Simulation summary

Formula & Symmetry & Theory & Formation energy [eV per atom] \\
\hline
C12H15FN2O4 & C2, no. 5 & r²SCAN+rVV10 & -0.38 \\
CaRuPdSi2 & I-4m2, no. 119 & DFT-r2SCAN & -0.81 \\
Ba3CuTa2O9 & C2/m, no. 12 & DFT-r2SCAN & -2.96 \\
Sc13Mg3 & Amm2, no. 38 & DFT-r2SCAN & 0.02 \\